Within PBEsol, tetragonal Hf3Zr2CN4 in I4/mmm (remark: without LO-TO splitting) is found to have a highest zone-center phonon frequency of 586 cm⁻¹.

Within SevenNet-0 (machine-learned potential), tetragonal YNbAsO in P4/nmm (remark: without LO-TO splitting) is found to have a highest zone-center phonon frequency of 416 cm⁻¹.

Within PBEsol, hexagonal Ni6Zn2Ge in P-62m (remark: without LO-TO splitting) is found to have a highest zone-center phonon frequency of 289 cm⁻¹.

Within PBEsol, Ba2AlSiP in P21/m (remark: without LO-TO splitting) is found to have a highest zone-center phonon frequency of 450 cm⁻¹.

Within PBEsol, tetragonal BaMoFeP2 in I-4m2 (remark: without LO-TO splitting) is found to have a highest zone-center phonon frequency of 403 cm⁻¹.

Within SevenNet-0 (machine-learned potential), monoclinic NiAuSn3 in P2_1/c (remark: without LO-TO splitting) is found to have a highest zone-center phonon frequency of 196 cm⁻¹.

hexagonal Y3PtAl3Si2 in P-62m was studied in PBEsol (remark: without LO-TO splitting), where its highest zone-center phonon frequency equals 342 cm⁻¹.

Within PBEsol, trigonal AlB3P2As2 in P3m1 (remark: without LO-TO splitting) is found to have a highest zone-center phonon frequency of 728 cm⁻¹.

Within PBEsol, orthorhombic In2CrTeO8 in Cmmm (remark: without LO-TO splitting) is found to have a highest zone-center phonon frequency of 743 cm⁻¹.

trigonal CoNiCu6 in P3m1 was studied in EAM (force field) (remark: without LO-TO splitting), where its highest zone-center phonon frequency equals 279 cm⁻¹.

Within SevenNet-l3i5 (machine-learned potential), orthorhombic Cu2O3 in Fdd2 (remark: without LO-TO splitting) is found to have a highest zone-center phonon frequency of 580 cm⁻¹.

Within PBEsol, trigonal HfTi2C2N in P3m1 (remark: without LO-TO splitting) is found to have a highest zone-center phonon frequency of 683 cm⁻¹.

tetragonal CaRuRhAs2 in I-4m2 was studied in PET-OMAD-S (machine-learned potential) (remark: doubtful: it relaxed to a cell whose proportions differ from the given one's by over 8%; without LO-TO splitting), where its highest zone-center phonon frequency equals 264 cm⁻¹.

Within PBEsol, Ta4SnC2As in P-6m2 (remark: without LO-TO splitting) is found to have a highest zone-center phonon frequency of 663 cm⁻¹.

Within rVV10, trigonal Zr2TiSe6 in P-31m (remark: without LO-TO splitting) is found to have a highest zone-center phonon frequency of 247 cm⁻¹.

Within PBEsol, tetragonal Ta2Cr in I4/mmm (remark: without LO-TO splitting) is found to have a highest zone-center phonon frequency of 234 cm⁻¹.

Within PET-MAD-S 1.6+D3(BJ) (machine-learned potential), BiSb3Se4Te2 in Cm (remark: without LO-TO splitting) is found to have a highest zone-center phonon frequency of 201 cm⁻¹.

tetragonal LaYAgCu in P4mm was studied in SevenNet-l3i5 (machine-learned potential) (remark: without LO-TO splitting), where its highest zone-center phonon frequency equals 140 cm⁻¹.

Within PET-OMAD-S (machine-learned potential), tetragonal Cs2TeCl4Br2 in I4/mmm (remark: without LO-TO splitting) is found to have a highest zone-center phonon frequency of 264 cm⁻¹.

Within MACE-MPA-0 (machine-learned potential), orthorhombic Ni6GaAl5 in Cmmm (remark: without LO-TO splitting) is found to have a highest zone-center phonon frequency of 343 cm⁻¹.

Within PET-MAD-S 1.6 (machine-learned potential), Fr2VOF5 in I4mm (remark: without LO-TO splitting) is found to have a highest zone-center phonon frequency of 961 cm⁻¹.

monoclinic CuCdGaS3 in Cm was studied in PET-OMat-S (machine-learned potential) (remark: without LO-TO splitting), where its highest zone-center phonon frequency equals 350 cm⁻¹.

Within PET-MAD-S 1.6 (machine-learned potential), monoclinic ordered Cd0.8Zn0.2S0.6Se0.4 in Cm (remark: without LO-TO splitting) is found to have a highest zone-center phonon frequency of 304 cm⁻¹.

Within MACE-MPA-0 (machine-learned potential), tetragonal Zr2MoGe2 in P4/mbm (remark: without LO-TO splitting) is found to have a highest zone-center phonon frequency of 244 cm⁻¹.